Crystal & System & Theory & Remark & Mean polar displacement of Zr along a [Å] & Mean polar displacement of Zr along b [Å] & Mean polar displacement of Zr along c [Å] \\
\hline
BaZrO3-based perovskite alloy with 1 Zn on the Zr sublattice and 2 La on the Ba sublattice per 8 formula units & zero-stress geometry in P1, lowest-energy atomic arrangement found, axes chosen so that apc ≤ bpc ≤ cpc & PBEsol & not checked against measurements; includes local shifts around the defects & 0.010 & 0.013 & 0.030 \\